Simulation summary

Calculations on La2Ir3Al3 (P4/nmm) with r2SCAN yield a ρ_calc of 9.79 g/cm^3, a decomposition energy (negative if stable) of 9 meV per atom, an atomisation energy per atom of 5.93 eV/atom and an electronic density of states at the Fermi level N(EF) of 0.62 per eV per atom.
With r2SCAN+rVV10, we obtain for 1T-Nb2CS2 (P-3m1) a magnetic moment of 0.00 μB per atom.